First-principles data

Calculations on a vacuum-separated HfO2 (112) slab containing 8 cation planes and constructed from the tetragonal structure (space group P42/nmc) (orientation given in the axes of a 3.6 × 3.6 × 5.2 Å cell, both faces clean) with r2SCAN+rVV10 (remark: not checked against measurements; it may have no barrier to the lower form; only metastable) yield an average bond length of 3-fold coordinated O at the surface with the lower vacuum level of 2.16 Å and an average QTAIM atomic charge of O coordinated to 3 cations at the surface with the lower vacuum level of -1.31 e.

Calculations on a vacuum-separated ZrO2 (101) slab containing 5 cation planes and constructed from the tetragonal structure (space group P42/nmc) (indexing cell 3.6 Å × 3.6 Å × 5.2 Å, H2O uptake of 4 per 45 Å² per side) with r2SCAN+rVV10 (remark: not checked against measurements) yield an average surface M–O_3c bond length of 2.09 Å, a mean net Bader charge of surface O coordinated to 3 metal atoms of -1.29 e, an average surface M–O_4c bond length of 2.25 Å, a mean net Bader charge of surface O coordinated to 4 metal atoms of -1.33 e, a ⟨M–OH⟩ bond length for surface OH on 1 metal center of 2.13 Å and an average Bader charge per surface OH with 1 cation neighbor of -0.71 e.